{"compound": "Cu4 S5 Zn1", "space_group": "P3m1", "method": "DFT (r2SCAN)", "incompressibility [GPa]": 78}
{"compound": "Ga15P5Se11", "space_group": "Cm", "method": "r2SCAN+rVV10", "incompressibility [GPa]": 42}
{"compound": "BaZnO2", "space_group": "Pbca", "method": "r2SCAN+rVV10", "incompressibility [GPa]": 84}
{"compound": "B4 Co1 Gd2 Ir1", "space_group": "Pmn21", "method": "r2SCAN+rVV10", "incompressibility [GPa]": 172}
{"compound": "Au1 Co3 Fe8", "space_group": "P4/mmm", "method": "DFT (r2SCAN)", "incompressibility [GPa]": 188}
{"compound": "ordered KSn0.25Si1.75As3", "space_group": "C2/c", "method": "DFT (r2SCAN)", "incompressibility [GPa]": 36}
{"compound": "ordered ScGe0.5Si0.5", "space_group": "Amm2", "method": "r2SCAN+rVV10", "incompressibility [GPa]": 104}
{"compound": "Cr1 Li1 O2", "space_group": "Pnma", "expt.": "Cr1 Li1 O2 (R-3m): bulk modulus 161 GPa", "method": "r2SCAN+rVV10", "incompressibility [GPa]": 172}
{"compound": "In1 O4 W1", "space_group": "Pnma", "method": "DFT (r2SCAN)", "incompressibility [GPa]": 18}
{"compound": "VW2Si6", "space_group": "I4/mmm", "method": "DFT (r2SCAN)", "incompressibility [GPa]": 218}
{"compound": "Ca1 Cr1 O6 Tc1 Y1", "space_group": "P21", "method": "r2SCAN+U", "incompressibility [GPa]": 196}
{"compound": "Al7 B24 Ti4", "space_group": "P6mm", "method": "DFT (r2SCAN)", "incompressibility [GPa]": 210}
{"compound": "C4 Pa1 Th3", "space_group": "C2/m", "method": "DFT (PBEsol)", "incompressibility [GPa]": 145}
{"compound": "Hf1 O1 Zr1", "space_group": "P31m", "method": "DFT (r2SCAN)", "incompressibility [GPa]": 177}
{"compound": "Cl6 Cs1 Ge1 Rb1", "space_group": "F-43m", "method": "r2SCAN+rVV10", "incompressibility [GPa]": 17}
{"compound": "Cd1 Na4 P2", "space_group": "Cc", "method": "r2SCAN+rVV10", "incompressibility [GPa]": 37}
{"compound": "Ca1 O9 Pb1 Sr1 Zr3", "space_group": "Pnma", "method": "DFT (r2SCAN)", "incompressibility [GPa]": 161}
{"compound": "CdGa2GeAs4", "space_group": "P2221", "method": "r2SCAN+rVV10", "incompressibility [GPa]": 68}
{"compound": "LiBiSe2", "space_group": "I41/amd", "method": "r2SCAN+rVV10", "incompressibility [GPa]": 49}
{"compound": "LaBiTeO6", "space_group": "P212121", "method": "DFT (r2SCAN)", "incompressibility [GPa]": 116}
{"compound": "C3 Hf1 Mo1 Ti1", "space_group": "P-3m1", "method": "DFT (r2SCAN)", "incompressibility [GPa]": 289}
{"compound": "Al6 As4 O15", "space_group": "P-1", "method": "DFT (r2SCAN)", "incompressibility [GPa]": 76}
{"compound": "O12 Pb6 Te1", "space_group": "R3", "method": "DFT (r2SCAN)", "incompressibility [GPa]": 96}
{"compound": "As1 O6 Pt1 Y1", "space_group": "P312", "method": "DFT (r2SCAN)", "incompressibility [GPa]": 178}